With GGA-PBEsol, we obtain for triclinic magnesium pyrovanadate (+3% biaxial (001) strain at constant perpendicular cell length) a strain energy of 13.44 meV/atom and an avg. in-plane stress (+ = tension) of 5.401 GPa. With SevenNet-0 (machine-learned potential), we obtain for Co6Fe3Al2In (Immm) ([100] axis strained by -2.25%, remaining dimensions unchanged) a strain energy of 5.739 meV/atom and an applied uniaxial stress (σ > 0 for tension) of -6.917 GPa. Calculations on NiPt3Si8 (Pm-3m) (biaxially strained by +1.2% in the (110) plane) with PET-OMAD-S (machine-learned potential) yield a strain energy of 1.577 meV/atom and an avg. in-plane stress (+ = tension) of 1.555 GPa. With PET-OMAD-S (machine-learned potential), we obtain for Na2PtC6N6 (P-31m) (biaxially strained by +1.5% in the (0001) plane) a strain energy of 0.475 meV/atom and an avg. in-plane stress (+ = tension) of 0.311 GPa.